Calculated properties

V_O in a-In-Ga-Zn-O (In:Ga:Zn = 5:1:3), 168-atom cell, configuration 2; HSE06 (relaxed in HSE06) (remark: a learned potential made the glass; not checked against measurements; the highest saddle's energy is only estimated; corrected for the glass's own relaxation); percolation threshold energy for long-range hopping above the most stable site, charge state +2: 1.29 eV
H_i in a-In-Ga-Zn-O (In:Ga:Zn = 4:1:1), 174-atom cell, configuration 7; DFT-HSE06 (remark: a learned potential made the glass; the activation energy is too high, to judge by measurements; corrected for the glass's own relaxation); percolation threshold energy for long-range hopping above the most stable site, charge state +1: 1.14 eV
an O vacancy in amorphous In-Ga-Zn oxide (In:Ga:Zn = 10:1:1), 177-atom sample no. 6; DD-PBE0 (remark: a learned potential made the glass; not checked against measurements; corrected for the glass's own relaxation); percolation threshold energy for long-range hopping above the most stable site, charge state +2: 1.04 eV
O-site vacancy in 1:5 Ga:Zn amorphous oxide (cation atomic ratio), 150-atom cell, configuration 3; DFT-r2SCAN (remark: a learned potential made the glass; not checked against measurements); percolation threshold energy for long-range hopping above the most stable site, charge state +2: 1.61 eV
H_i in a-In-Ga-Zn-O (In:Ga:Zn = 3:2:1), 174-atom cell, configuration 7; HISS (remark: a learned potential made the glass; the activation energy is too high, to judge by measurements); percolation threshold energy for long-range hopping above the most stable site, charge state +1: 1.45 eV
interstitial H in non-crystalline In-Ga oxide of metal ratio In:Ga = 2:1, 180-atom cell, configuration 6; HSE06 (relaxed in HSE06) (remark: a learned potential made the glass; the activation energy is too high, to judge by measurements); percolation threshold energy for long-range hopping above the most stable site, charge state +1: 1.48 eV
V_O in a-In-Ga-Zn-O (In:Ga:Zn = 1:4:1), 174-atom cell, configuration 7; HSE06 (relaxed in HSE06) (remark: a learned potential made the glass; not checked against measurements); percolation threshold energy for long-range hopping above the most stable site, charge state +2: 1.65 eV
an O vacancy in amorphous In-Zn oxide (In:Zn = 1:2), mean over samples; HSE06 (relaxed in HSE06) (remark: a learned potential made the glass; not checked against measurements); percolation threshold energy for long-range hopping above the most stable site, charge state +2: 1.23 eV
oxygen vacancy in amorphous InGaZnO₄ (cooling rate 270 K/ps), mean over samples; DFT-r2SCAN (remark: a learned potential made the glass; not checked against measurements); percolation threshold energy for long-range hopping above the most stable site, charge state +2: 1.40 eV
an O vacancy in amorphous In-Ga-Zn oxide (In:Ga:Zn = 2:3:1), 174-atom sample no. 6; HISS (remark: a learned potential made the glass; not checked against measurements; the highest saddle's energy is only estimated; a lower path may be missing); percolation threshold energy for long-range hopping above the most stable site, charge state +2: 1.73 eV
interstitial H in non-crystalline Ga-Zn oxide of metal ratio Ga:Zn = 1:2, mean over samples; DFT-r2SCAN (remark: a learned potential made the glass; the activation energy is too high, to judge by measurements); percolation threshold energy for long-range hopping above the most stable site, charge state +1: 1.38 eV
H_i in a-In-Ga-Zn-O (In:Ga:Zn = 5:1:6), 162-atom cell, configuration 2; HISS (remark: a learned potential made the glass; the activation energy is too high, to judge by measurements); percolation threshold energy for long-range hopping above the most stable site, charge state +1: 1.25 eV
H_i in a-In-Ga-Zn-O (In:Ga:Zn = 2:1:3), 162-atom cell, configuration 7; DD-PBE0 (remark: a learned potential made the glass; the activation energy is too high, to judge by measurements); percolation threshold energy for long-range hopping above the most stable site, charge state +1: 1.21 eV
V_O in a-In-Ga-Zn-O (In:Ga:Zn = 4:2:3), 168-atom cell, configuration 6; DFT-r2SCAN (remark: a learned potential made the glass; not checked against measurements; corrected for the glass's own relaxation); percolation threshold energy for long-range hopping above the most stable site, charge state +2: 1.34 eV
H interstitial in amorphous Ga₂O₃, 180-atom cell, configuration 4; HSE06 (relaxed in HSE06) (remark: a learned potential made the glass; the activation energy is too high, to judge by measurements); percolation threshold energy for long-range hopping above the most stable site, charge state +1: 1.30 eV
interstitial H in non-crystalline In-Zn oxide of metal ratio In:Zn = 1:3, 153-atom cell, configuration 7; HSE06 (relaxed in HSE06) (remark: a learned potential made the glass; the activation energy is too high, to judge by measurements; the highest saddle's energy is only estimated); percolation threshold energy for long-range hopping above the most stable site, charge state +1: 1.39 eV
interstitial H in amorphous In-Ga-Zn oxide (In:Ga:Zn = 3:1:1), 168-atom sample no. 4; HSE06 (relaxed in HSE06) (remark: a learned potential made the glass; the activation energy is too high, to judge by measurements); percolation threshold energy for long-range hopping above the most stable site, charge state +1: 1.08 eV
V_O in a-In₂O₃, 180-atom cell, configuration 2; DFT-r2SCAN (remark: a learned potential made the glass; not checked against measurements; corrected for the glass's own relaxation); percolation threshold energy for long-range hopping above the most stable site, charge state +2: 1.10 eV
an O vacancy in amorphous In-Ga-Zn oxide (In:Ga:Zn = 2:1:1), mean over samples; HISS (remark: a learned potential made the glass; not checked against measurements); percolation threshold energy for long-range hopping above the most stable site, charge state +2: 1.45 eV
O-site vacancy in 3:1 In:Ga amorphous oxide (cation atomic ratio), 180-atom cell, configuration 7; HSE06 (relaxed in HSE06) (remark: a learned potential made the glass; not checked against measurements); percolation threshold energy for long-range hopping above the most stable site, charge state +2: 1.54 eV
interstitial H in non-crystalline In-Ga oxide of metal ratio In:Ga = 1:2, 180-atom cell, configuration 1; HSE06 (relaxed in HSE06) (remark: a learned potential made the glass; the activation energy is too high, to judge by measurements; the highest saddle's energy is only estimated); percolation threshold energy for long-range hopping above the most stable site, charge state +1: 1.49 eV
interstitial H in non-crystalline In-Ga oxide of metal ratio In:Ga = 1:1, 180-atom cell, configuration 8; DFT-r2SCAN (remark: a learned potential made the glass; the activation energy is too high, to judge by measurements); percolation threshold energy for long-range hopping above the most stable site, charge state +1: 1.52 eV
an O vacancy in amorphous In-Zn oxide (In:Zn = 1:1), 162-atom sample no. 2; HISS (remark: a learned potential made the glass; not checked against measurements; the highest saddle's energy is only estimated); percolation threshold energy for long-range hopping above the most stable site, charge state +2: 1.41 eV
V_O in a-In-Ga-Zn-O (In:Ga:Zn = 2:1:2), mean over samples; DD-PBE0 (remark: a learned potential made the glass; not checked against measurements); percolation threshold energy for long-range hopping above the most stable site, charge state +2: 1.44 eV
interstitial H in non-crystalline In-Ga oxide of metal ratio In:Ga = 1:5, 180-atom cell, configuration 4; DFT-r2SCAN (remark: a learned potential made the glass; the activation energy is too high, to judge by measurements); percolation threshold energy for long-range hopping above the most stable site, charge state +1: 1.42 eV
O-site vacancy in 2:1 In:Zn amorphous oxide (cation atomic ratio), 168-atom cell, configuration 4; DFT-HSE06 (remark: a learned potential made the glass; not checked against measurements); percolation threshold energy for long-range hopping above the most stable site, charge state +2: 1.24 eV
interstitial H in amorphous In-Ga-Zn oxide (In:Ga:Zn = 1:3:2), 168-atom sample no. 6; HSE06 (relaxed in HSE06) (remark: a learned potential made the glass; the activation energy is too high, to judge by measurements); percolation threshold energy for long-range hopping above the most stable site, charge state +1: 1.19 eV
V_O in a-In-Ga-Zn-O (In:Ga:Zn = 1:1:4), 156-atom cell, configuration 2; DFT-HSE06 (remark: a learned potential made the glass; not checked against measurements; corrected for the glass's own relaxation); percolation threshold energy for long-range hopping above the most stable site, charge state +2: 1.57 eV
interstitial H in amorphous In-Ga-Sn oxide (In:Ga:Sn = 4:1:1), 155-atom sample no. 1; DFT-HSE06 (remark: a learned potential made the glass; the activation energy is too high, to judge by measurements); percolation threshold energy for long-range hopping above the most stable site, charge state +1: 1.47 eV
an O vacancy in amorphous In-Zn oxide (In:Zn = 1:5), mean over samples; HISS (remark: a learned potential made the glass; not checked against measurements); percolation threshold energy for long-range hopping above the most stable site, charge state +2: 1.49 eV
V_O in a-In-Ga-Zn-O (In:Ga:Zn = 1:3:6), 154-atom cell, configuration 6; DFT-HSE06 (remark: a learned potential made the glass; not checked against measurements; corrected for the glass's own relaxation); percolation threshold energy for long-range hopping above the most stable site, charge state +2: 1.33 eV
V_O in a-In-Ga-Zn-O (In:Ga:Zn = 3:1:2), 168-atom cell, configuration 6; DFT-r2SCAN (remark: a learned potential made the glass; not checked against measurements; corrected for the glass's own relaxation; a lower path may be missing); percolation threshold energy for long-range hopping above the most stable site, charge state +2: 1.39 eV